Computed values

Q: What does r2SCAN meta-GGA give for Al₄Co₂GaZr (space group I4/mmm)?
A: The absorptive part of the interband relative permittivity at 3 eV is 16 and the absorptive part of the interband relative permittivity at 5 eV is 11.

Task: estimate the r2SCAN meta-GGA result for Ca2Cu2Si3 (space group Cmcm).
Answer: absorptive part of the interband relative permittivity at 0.5 eV 18, absorptive part of the interband relative permittivity at 0.75 eV 19, absorptive part of the interband relative permittivity at 1 eV 17, absorptive part of the interband relative permittivity at 1.25 eV 12, absorptive part of the interband relative permittivity at 1.5 eV 10 and absorptive part of the interband relative permittivity at 2 eV 11

Task: estimate the r2SCAN meta-GGA result for B₂Ba₃PtRh₆ (space group R-3m).
Answer: absorptive part of the interband relative permittivity at 3 eV 11 and absorptive part of the interband relative permittivity at 5 eV 8.0

Q: What does r2SCAN meta-GGA give for Pt2Zn (space group Pnma)?
A: The absorptive part of the interband relative permittivity at 3 eV is 13 and the absorptive part of the interband relative permittivity at 5 eV is 5.7.

Q: What does r2SCAN meta-GGA give for Al₁₂Au₇Y₂ (space group P-3)?
A: The absorptive part of the interband relative permittivity at 0.5 eV is 63, the absorptive part of the interband relative permittivity at 0.75 eV is 43, the absorptive part of the interband relative permittivity at 1 eV is 39, the absorptive part of the interband relative permittivity at 1.25 eV is 31, the absorptive part of the interband relative permittivity at 1.5 eV is 32 and the absorptive part of the interband relative permittivity at 2 eV is 25.

Task: estimate the r2SCAN meta-GGA result for Ba3Al2Sn4 (space group C2/m).
Answer: absorptive part of the interband relative permittivity at 3 eV 19 and absorptive part of the interband relative permittivity at 5 eV 5.9

Task: estimate the r2SCAN meta-GGA result for Ni2PtGa (space group P4/mmm).
Answer: absorptive part of the interband relative permittivity at 0.5 eV 31, absorptive part of the interband relative permittivity at 0.75 eV 60, absorptive part of the interband relative permittivity at 1 eV 52, absorptive part of the interband relative permittivity at 1.25 eV 46, absorptive part of the interband relative permittivity at 1.5 eV 43 and absorptive part of the interband relative permittivity at 2 eV 30

Q: What does r2SCAN meta-GGA give for Ge₄Pt₃Y₂Zn (space group P-4m2)?
A: The absorptive part of the interband relative permittivity at 0.5 eV is 47, the absorptive part of the interband relative permittivity at 0.75 eV is 42, the absorptive part of the interband relative permittivity at 1 eV is 28, the absorptive part of the interband relative permittivity at 1.25 eV is 17, the absorptive part of the interband relative permittivity at 1.5 eV is 13 and the absorptive part of the interband relative permittivity at 2 eV is 13.

Task: estimate the r2SCAN meta-GGA result for Ca₃Pd₄Zr (space group P4/mmm).
Answer: absorptive part of the interband relative permittivity at 3 eV 5.0 and absorptive part of the interband relative permittivity at 5 eV 6.7

Task: estimate the r2SCAN meta-GGA result for PdRh₅Te₈ (space group F-43m).
Answer: absorptive part of the interband relative permittivity at 3 eV 14 and absorptive part of the interband relative permittivity at 5 eV 4.3

Q: What does r2SCAN meta-GGA give for AlCuZn (space group Imm2)?
A: The absorptive part of the interband relative permittivity at 3 eV is 15 and the absorptive part of the interband relative permittivity at 5 eV is 5.5.

Q: What does r2SCAN meta-GGA give for LaPt₂ScZn₂ (space group P-3m1)?
A: The absorptive part of the interband relative permittivity at 3 eV is 14 and the absorptive part of the interband relative permittivity at 5 eV is 6.0.

Q: What does r2SCAN meta-GGA give for In₅La₆Sn (space group Immm)?
A: The absorptive part of the interband relative permittivity at 3 eV is 9.8 and the absorptive part of the interband relative permittivity at 5 eV is 5.9.

Q: What does r2SCAN meta-GGA give for Cu₂Mg₆Pt (space group Immm)?
A: The absorptive part of the interband relative permittivity at 0.5 eV is 133, the absorptive part of the interband relative permittivity at 0.75 eV is 95, the absorptive part of the interband relative permittivity at 1 eV is 54, the absorptive part of the interband relative permittivity at 1.25 eV is 34, the absorptive part of the interband relative permittivity at 1.5 eV is 23 and the absorptive part of the interband relative permittivity at 2 eV is 13.

Task: estimate the r2SCAN meta-GGA result for AlMg₅Sc₂ (space group Amm2).
Answer: absorptive part of the interband relative permittivity at 0.5 eV 72, absorptive part of the interband relative permittivity at 0.75 eV 48, absorptive part of the interband relative permittivity at 1 eV 38, absorptive part of the interband relative permittivity at 1.25 eV 32, absorptive part of the interband relative permittivity at 1.5 eV 29 and absorptive part of the interband relative permittivity at 2 eV 18

Task: estimate the r2SCAN meta-GGA result for N₃STi₄ (space group P6₃/mmc).
Answer: absorptive part of the interband relative permittivity at 3 eV 4.9 and absorptive part of the interband relative permittivity at 5 eV 8.3

Q: What does r2SCAN meta-GGA give for HfNbAg (space group P4/nmm)?
A: The absorptive part of the interband relative permittivity at 3 eV is 16 and the absorptive part of the interband relative permittivity at 5 eV is 9.6.

Q: What does r2SCAN meta-GGA give for SrMg2Zn4 (space group I4/mmm)?
A: The absorptive part of the interband relative permittivity at 0.5 eV is 30, the absorptive part of the interband relative permittivity at 0.75 eV is 46, the absorptive part of the interband relative permittivity at 1 eV is 46, the absorptive part of the interband relative permittivity at 1.25 eV is 53, the absorptive part of the interband relative permittivity at 1.5 eV is 56 and the absorptive part of the interband relative permittivity at 2 eV is 29.

Task: estimate the r2SCAN+rVV10 result for PdSiTe4 (space group C2/m).
Answer: absorptive part of the interband relative permittivity at 0.5 eV 16, absorptive part of the interband relative permittivity at 0.75 eV 21, absorptive part of the interband relative permittivity at 1 eV 33, absorptive part of the interband relative permittivity at 1.25 eV 37, absorptive part of the interband relative permittivity at 1.5 eV 27 and absorptive part of the interband relative permittivity at 2 eV 25

Q: What does r2SCAN meta-GGA give for Co₂Ge₂Ho (space group I4/mmm)?
A: The absorptive part of the interband relative permittivity at 0.5 eV is 57, the absorptive part of the interband relative permittivity at 0.75 eV is 30, the absorptive part of the interband relative permittivity at 1 eV is 23, the absorptive part of the interband relative permittivity at 1.25 eV is 18, the absorptive part of the interband relative permittivity at 1.5 eV is 14 and the absorptive part of the interband relative permittivity at 2 eV is 13.

Task: estimate the r2SCAN meta-GGA result for NiPtScZn (space group F-43m).
Answer: absorptive part of the interband relative permittivity at 3 eV 10 and absorptive part of the interband relative permittivity at 5 eV 9.3

Q: What does r2SCAN meta-GGA give for AgCu₂RhSc₄ (space group R-3m)?
A: The absorptive part of the interband relative permittivity at 0.5 eV is 65, the absorptive part of the interband relative permittivity at 0.75 eV is 26, the absorptive part of the interband relative permittivity at 1 eV is 14, the absorptive part of the interband relative permittivity at 1.25 eV is 12, the absorptive part of the interband relative permittivity at 1.5 eV is 9.5 and the absorptive part of the interband relative permittivity at 2 eV is 6.9.

Q: What does r2SCAN meta-GGA give for Ta4C3 (space group C2/m)?
A: The absorptive part of the interband relative permittivity at 3 eV is 14 and the absorptive part of the interband relative permittivity at 5 eV is 11.

Task: estimate the r2SCAN meta-GGA result for Ag₄Si₄Y₃ (space group Immm).
Answer: absorptive part of the interband relative permittivity at 3 eV 11 and absorptive part of the interband relative permittivity at 5 eV 9.3

Task: estimate the r2SCAN meta-GGA result for AgLa₃Ru₂ (space group P4/mmm).
Answer: absorptive part of the interband relative permittivity at 0.5 eV 52, absorptive part of the interband relative permittivity at 0.75 eV 42, absorptive part of the interband relative permittivity at 1 eV 35, absorptive part of the interband relative permittivity at 1.25 eV 31, absorptive part of the interband relative permittivity at 1.5 eV 27 and absorptive part of the interband relative permittivity at 2 eV 22

Q: What does r2SCAN meta-GGA give for As₃Rh₄Sr (space group P4/mmm)?
A: The absorptive part of the interband relative permittivity at 0.5 eV is 39, the absorptive part of the interband relative permittivity at 0.75 eV is 23, the absorptive part of the interband relative permittivity at 1 eV is 24, the absorptive part of the interband relative permittivity at 1.25 eV is 24, the absorptive part of the interband relative permittivity at 1.5 eV is 33 and the absorptive part of the interband relative permittivity at 2 eV is 18.

Q: What does r2SCAN meta-GGA give for MgRh₈Y₃ (space group R3m)?
A: The absorptive part of the interband relative permittivity at 0.5 eV is 73, the absorptive part of the interband relative permittivity at 0.75 eV is 67, the absorptive part of the interband relative permittivity at 1 eV is 68, the absorptive part of the interband relative permittivity at 1.25 eV is 48, the absorptive part of the interband relative permittivity at 1.5 eV is 45 and the absorptive part of the interband relative permittivity at 2 eV is 24.

Task: estimate the r2SCAN meta-GGA result for Al₂NiRu (space group Fm-3m).
Answer: absorptive part of the interband relative permittivity at 0.5 eV 44, absorptive part of the interband relative permittivity at 0.75 eV 32, absorptive part of the interband relative permittivity at 1 eV 25, absorptive part of the interband relative permittivity at 1.25 eV 21, absorptive part of the interband relative permittivity at 1.5 eV 19 and absorptive part of the interband relative permittivity at 2 eV 15

Q: What does r2SCAN meta-GGA give for Ag₃Sc₃Zr₂ (space group Immm)?
A: The absorptive part of the interband relative permittivity at 3 eV is 11 and the absorptive part of the interband relative permittivity at 5 eV is 5.6.

Q: What does r2SCAN meta-GGA give for Sr2Rh3CuGa4 (space group P-4m2)?
A: The absorptive part of the interband relative permittivity at 3 eV is 8.3 and the absorptive part of the interband relative permittivity at 5 eV is 3.8.

Q: What does r2SCAN meta-GGA give for CaLa₂Mg (space group P4/mmm)?
A: The absorptive part of the interband relative permittivity at 3 eV is 7.0 and the absorptive part of the interband relative permittivity at 5 eV is 3.1.

Task: estimate the r2SCAN+rVV10 result for HPoRb (space group Amm2).
Answer: absorptive part of the interband relative permittivity at 0.5 eV 0.00, absorptive part of the interband relative permittivity at 0.75 eV 0.01, absorptive part of the interband relative permittivity at 1 eV 0.09, absorptive part of the interband relative permittivity at 1.25 eV 0.10, absorptive part of the interband relative permittivity at 1.5 eV 0.07 and absorptive part of the interband relative permittivity at 2 eV 0.04